TaPd2Cu [I4/mmm] | TM | density of states within about 0.4 eV of the Fermi level: 0.519 states/eV per atom
delta-AuSn [P63/mmc], Pd substituting for Sn, 6.25% Pd | PBEsol | density of states within about 0.4 eV of the Fermi level: 0.368 states/eV per atom
CaHgBr2 [R-3m] | PBEsol (remark: without LO-TO splitting) | highest zone-center phonon frequency: 242 cm⁻¹
Zr2Sn3S3Se7 [Cm] | r²SCAN+D3(BJ) | calculated smallest direct gap: 0.799 eV
MnP4 [Cc], Fe substituting for Mn (site 2 of 2), 1 in 8 | r²SCAN+rVV10 | substitution energy: 0.41 eV
TiVCl6 [C2/m], Co dopant on a vanadium site (Co_V), 1 in every 4 substituted | HSE06 | calculated widest gap near the Fermi level: 1.366 eV | calculated gap between filled and empty levels: 1.366 eV | net spin moment of the cell: 0.000 μB | largest spin moment on one atom: 2.674 μB
Ni3Cu5In4 [P-3m1], (10-10) face, 11.1 Å thick layer | PET-OMat-S (machine-learned potential) | surface energy: 1.15 J/m²
CaNi4Au8 [C2/m], neutral Au interstitial (Au_i), 26-atom cell, chemical potentials of the pure elements | r²SCAN+rVV10 (remark: doubtful: it includes the strain energy of another functional's geometry) | formation energy: 1.94 eV
ordered ScCu2Al0.5Ga2.5 [Cmmm] | r2SCAN | formation energy: -0.33 eV per atom
Ca3GaN [Pm-3m], neutral N vacancy defect (Vac_N), 35-atom cell, chemical potentials of the pure elements | mBEEF (remark: doubtful: it includes the strain energy of another functional's geometry) | formation energy: 1.98 eV
Co2AlSi2 [P-3m1], As dopant on a Co site (As_Co), 1 in every 12 substituted | PBEsol | density of states within about 0.4 eV of the Fermi level: 0.295 states/eV per atom
Co4Rh2Ni5 [P1] | PBEsol | volume: 11.1 Å³ per atom
ordered GaSe0.25S0.75 [P-6m2], Zn dopant on a Ga site (Zn_Ga) (site 4 of 4), 1 in every 24 substituted | HSE06+D3(BJ) (remark: doubtful) | net spin moment of the cell: 1 μB
WRhPt [I4mm], (100) face, 11.0 Å thick layer | PBEsol | work function: 4.59 eV
D019 WIr3 [P63/mmc], Ag substituting for W, 1 in 6 | TASK | density of states within about 0.4 eV of the Fermi level: 0.506 states/eV per atom
Lu2SiO5 [P21/c], Se dopant on an O site (Se_O) (site 2 of 5), 1 in every 20 substituted | HSE06 | lattice constant a: 9.511 Å | lattice constant b: 6.527 Å | lattice constant c: 6.833 Å | mean distance from the doped site to its nearest neighbour: 2.204 Å | change in volume per atom: 5.694 %